crystal	space group	theory	remark	formation energy from the elements [eV/atom]
cadmium mercury selenide Cd7HgSe8	Cm	DFT-LDA	doubtful: it includes the strain energy of another functional's geometry	-0.49